cubic ScAs(100) contact on zircon-type HfSiO4(101) / r2SCAN+rVV10 with HSE06 band edges (remark: this method failed a lab check: a barrier's change between two metals on one substrate) / n-SBH: 3.38 eV / p-SBH: 3.91 eV
AlRu/Al2O3 stack / DFT-r2SCAN (remark: a learned potential made the glass; this method failed a lab check: effective work function on HfO₂) / WF_eff: 3.82 eV